{"compound": "Ge(111) surface with each top-layer Ge bonded to one H, after 1.6 O/nm² are adsorbed", "system": "reaction H2O(g) → O(surface) + H2(g), periodic surface cell, 1.25 nm² in area", "method": "HSE06//r2SCAN+rVV10", "remark": "r2SCAN+rVV10 missed its lab check on metals", "mean reaction energy (from zero up to this coverage) [eV]": 0.14}
{"compound": "initially bare β-Si3N4(10-10), after replacing 2.3 N per nm² by 3 Cl each", "system": "reaction N(surface) + 3 HCl(g) → 3 Cl(surface) + NH3(g), 1.32 nm² cell", "method": "rev-vdW-DF2//r2SCAN+rVV10", "remark": "not checked against measurements; a rebuilt layer, which a real surface needn't reach", "mean reaction energy (from 1.5 per nm² up to this coverage) [eV]": -4.04}
{"compound": "clean Rh(100) surface after uptake of 3.5 S atoms/nm²", "system": "reaction 1/2 S2(g) → S(surface), periodic surface cell, 1.15 nm² in area", "method": "r2SCAN+rVV10", "remark": "this method missed its lab check; its electronic state is in doubt", "mean reaction energy (from zero up to this coverage) [eV]": -3.96, "mean reaction energy (from 0.9 per nm² up to this coverage) [eV]": -3.95}
{"compound": "initially bare Ru(10-10), after adsorbing 1.1 I per nm²", "system": "reaction 1/2 I2(g) → I(surface), 0.92 nm² cell", "method": "r2SCAN+rVV10", "remark": "this method missed its lab check; r2SCAN+rVV10's magnetism here may be an artefact", "mean reaction energy (from zero up to this coverage) [eV]": -2.58}
{"compound": "4H-SiC(11-20) with 1.9 F per nm² adsorbed onto the initially bare surface", "system": "reaction F(g) → F(surface), periodic surface cell, 1.07 nm² in area", "method": "HSE06//r2SCAN+rVV10", "remark": "r2SCAN+rVV10 missed its lab check on metals", "mean reaction energy (from zero up to this coverage) [eV]": -5.30}
{"compound": "initially bare tetragonal SrTiO3(001), TiO2-ended, after replacing 5.0 O per nm² by 2 Cl each", "system": "reaction O(surface) + 2 HCl(g) → 2 Cl(surface) + H2O(g), 1.21 nm² cell", "method": "RPBE//r2SCAN+rVV10", "remark": "not checked against measurements; a rebuilt layer, which a real surface needn't reach", "mean reaction energy (from zero up to this coverage) [eV]": -1.06, "mean reaction energy (from 2.5 per nm² up to this coverage) [eV]": -0.86}
{"compound": "initially unpassivated, dimerized silicon (100) in the buckled p(2×2) structure, after adsorbing 6.8 iodine atoms per nm²", "system": "reaction I(g) → I(surface), periodic surface cell, 1.18 nm² in area", "method": "HSE06//r2SCAN+rVV10", "remark": "r2SCAN+rVV10 missed its lab check on metals", "mean reaction energy (from zero up to this coverage) [eV]": -2.70}
{"compound": "GaN(0001) with a 3:4 F:top-layer Ga ratio, after substitution of 3.8 N nm⁻² by 3 F apiece", "system": "reaction N(surface) + 3 HF(g) → 3 F(surface) + NH3(g), periodic surface cell, 1.05 nm² in area", "method": "RPBE//r2SCAN+rVV10", "remark": "not checked against measurements; a rebuilt layer, which a real surface needn't reach; the polar slab has an unscreened field", "mean reaction energy (from zero up to this coverage) [eV]": -1.54, "mean reaction energy (from 2.9 per nm² up to this coverage) [eV]": -0.67}
{"compound": "initially clean rutile SnO2(110) slab after H adsorption to 14.0 H per nm²", "system": "reaction H(g) → H(surface), periodic surface cell, 1.29 nm² in area", "method": "RPBE//r2SCAN+rVV10", "remark": "not checked against measurements; a rebuilt layer, which a real surface needn't reach; electrons probably enter the slab's conduction band, so it's sensitive to the cell and method; sensitive to the slab's thickness", "mean reaction energy (from zero up to this coverage) [eV]": -2.78}
{"compound": "initially bare monoclinic WO3(001), after replacing 2.8 O per nm² by 2 Br each", "system": "reaction O(surface) + Br2(g) → 2 Br(surface) + 1/2 O2(g), 1.08 nm² cell", "method": "HSE06//r2SCAN+rVV10", "remark": "not checked against measurements", "mean reaction energy (from zero up to this coverage) [eV]": 1.35}